Computed values

Crystal	Space group	Case	Theory	Remark	Result
orthorhombic La4TlNiO8	Cmmm	-	r²SCAN	-	largest atomic spin magnetic moment 1.410 μ_B
monoclinic TiSi2O6	C2	biaxially strained by -0.75% in the (001) plane	GGA-PBE	-	lattice parameter a 9.402 Å; lattice parameter b 5.015 Å; c 5.777 Å; crystallographic density D_x 2.439 g/cm3; mean NN distance 1.652 Å; shortest Ti–X distance (X in the first shell) 1.813 Å
trigonal HfZrNbN3	P3m1	biaxially strained by +1% in the (0001) plane	GGA-PBE	-	(0001) out-of-plane strain -0.898 %
orthorhombic HfNiSi2	Pmn2_1	biaxially strained by +1% in the (001) plane	GGA-PBEsol	-	mean atomic volume 14.0 Å3/atom
monoclinic CsVAs2Te7	C2	-	HSE	-	largest atomic spin magnetic moment 1.943 μ_B
orthorhombic Ti4CN3	Cmmm	-	SevenNet-0 (machine-learned potential)	-	mean atomic volume 9.7 Å3/atom
monoclinic Co2WMoO8	C2/m	-	r²SCAN	-	largest atomic spin magnetic moment 2.710 μ_B
tetragonal FeMn2CSn	P4/mmm	pressurized to 4 GPa	GGA-PBEsol	-	magnetization M 0.62 μB per atom
rhombohedral BaTi2HfO6	R32	-	PW91	-	magnetization M 0.17 μB per atom
tetragonal In3GaAs2Sb2	P-4m2	-	MACE-MPA-0+D3(BJ) (machine-learned potential)	-	shear modulus (VRH average) 20.40 GPa; Young's modulus (Voigt–Reuss–Hill average) 54.18 GPa; elastic constant C11 86.24 GPa; elastic constant C12 24.95 GPa; elastic constant C13 45.29 GPa; elastic constant C33 68.39 GPa
hexagonal AlB5N6	P-62m	uniaxial strain ε = -1.5% along [1-100]	r²SCAN+D3(BJ)	-	conduction-band effective mass 0.73 m₀
tetragonal Ta4MoWCo2	P4/mmm	-	CHGNet 0.3.0 (machine-learned potential)	-	mean atomic volume 15.9 Å3/atom
orthorhombic ordered Hf0.75Ti0.25O2	Amm2	-	GGA-PBEsol	doubtful	harmonic average of the effective mass of holes over crystal directions 1.521 m₀
tetragonal ZnIn2S4	I-4	-	GGA-PBEsol	-	harmonic average of the effective mass of holes over crystal directions 0.383 m₀; shear modulus (VRH average) 20.05 GPa; Young's modulus (Voigt–Reuss–Hill average) 50.82 GPa; elastic constant C11 50.61 GPa; elastic constant C12 31.62 GPa
Ti3AlC2	P63/mmc	+0.5% biaxial strain in the (0001) plane	GGA-PBEsol	-	(0001) out-of-plane strain -0.236 %
orthorhombic CoNi3O4	Cmmm	uniaxial strain ε = +1% along [001]	HSEsol	-	magnetization M 1.12 μB per atom
MoRhIr2	P3m1	-	MS2	doubtful: it includes the strain energy of another functional's geometry	formation energy per atom -0.09 eV atom⁻¹
triclinic Hg4SeTe2S	P1	-	PET-OMAD-S+D3(BJ) (machine-learned potential)	-	formation energy per atom -0.10 eV atom⁻¹
triclinic CdVAsO6	P-1	-	LDA	-	mean atomic volume 11.3 Å3/atom
monoclinic TiHf2VO8	P2	same cell size and shape as TiHf2NbO8	SCAN	-	largest atomic spin magnetic moment 0.980 μ_B
trigonal InScO3	P3m1	+2.4% biaxial (11-20) strain at constant perpendicular cell length	r²SCAN	-	average in-plane stress (tensile positive) 7.018 GPa
CuPt-ordered In0.5Al0.5P	R3m	biaxially strained by -1.2% in the (0001) plane	GGA-PBEsol	-	lattice parameter a 3.961 Å; c 19.80 Å; crystallographic density D_x 3.771 g/cm3; mean NN distance 2.398 Å; shortest Al–X distance (X in the first shell) 2.353 Å; longest Al bond length in the first coordination shell 2.401 Å
KTaS3	R3c	-	GGA-PBE	-	formation energy per atom -1.02 eV atom⁻¹
monoclinic ordered Ta1.5Nb0.5O5	Cm	biaxially strained by +0.75% in the (100) plane	GGA-PBEsol	-	lattice parameter a 7.664 Å; lattice parameter b 7.782 Å; c 6.841 Å; crystallographic density D_x 6.784 g/cm3; mean NN distance 1.933 Å; shortest Nb–X distance (X in the first shell) 1.879 Å